1. LaU2O7 [P2_1/m]: r²SCAN+U energy above hull 49 meV/atom, density 8.87 g/cm³
2. Nb3Ni3Rh2 [Pmmm]: DFT-r2SCAN states at the Fermi level per eV per atom of its element (Nb 4d) 0.87, states at the Fermi level per eV per atom of its element (Ni 3d) 0.71, states at the Fermi level per eV per atom of its element (Rh 4d) 0.59
3. CsKMoO4 [P21/m]: DFT-r2SCAN volume 22.9 Å³ per atom
4. Ti6AlSb2 [P-62m]: DFT-r2SCAN quadrupole coupling size (Sb) 65.8 MHz, highest NQR line (Sb) 19.8 MHz